Formula  Symmetry  Case  Theory  Remark  Result
ordered Rb0.5K0.5N2 (0 1 0)  C2/m  6.7 Å thick  DFT (PBEsol)  -  work function 1.42 eV
famatinite-type In0.25Ga0.75P  -  -  r2SCAN meta-GGA  -  lattice constant a 5.568 Å; lattice constant c 11.10 Å
Rb4IrO4  I4/m  (100) surface, 12.2 Å film  DFT-LDA  not the ground state  magnetic moment 0.33 μB per atom
AuCuCs2Cl6 (1 0 0)  I4/mmm  7.1 Å thick  r2SCAN meta-GGA  -  calculated band gap 1.08 eV